GGA-PBEsol predicts that Mn on the Ti site (Mn_Ti) in Ti2CrCo (space group Fm-3m) (1 in 16) has a density of states within about 0.4 eV of the Fermi energy of 1.004 states/eV per atom, a spin polarisation of the electronic states near the Fermi level of -17.56 %, a net magnetic moment of the simulation cell (spin only) of 1.87 Bohr magnetons and a largest on-site spin moment of 0.887 Bohr magnetons. PET-OMat-S (machine-learned potential) gives a (110)-oriented surface of Fe5Pt4Ni (space group Pmmm) (8.6 Å film) a surface energy γ of 1.81 J m-2. HSE gives Se on the O site (Se_O) in lithium niobite (LiNbO2) (25% Se) a lattice constant a of 3.014 angstrom, a unit-cell parameter c of 11.49 angstrom, a mean dopant-site bond length (CN = 6) of 2.610 angstrom and a volumetric strain based on volume per atom of 19.99 %. HSE gives C substituting for O (site 2 of 3) in Fe3O4 (space group Cmcm) (1 in 24) a density of states within about 0.4 eV of the Fermi energy of 0.001 states/eV per atom, a net magnetic moment of the simulation cell (spin only) of 6 Bohr magnetons and a largest on-site spin moment of 4.127 Bohr magnetons.